First-principles data

Calculations on neutral interstitial nitrogen in ordered In0.5Ga0.25Al0.25N [#82] (32 atoms per supercell) with DFT (PBE) yield a net μ_spin per cell of 1.074 μB and a maximum site-projected spin moment of 0.226 μB. Calculations on CaHfSi2 [Amm2] with DFT (LDA) (remark: without LO-TO splitting) yield a maximum zone-center phonon frequency (no LO-TO splitting) of 401 cm-1. With GLLB-SC, we obtain for quartz (silicon dioxide) [#154] a calculated band gap of 9.67 eV. Measurements on it find a band gap of 8.9 eV (α-quartz). With DFT (LDA), we obtain for a 2D form of germanium carbide [#194] (layer count 3) an IP of 4.85 eV.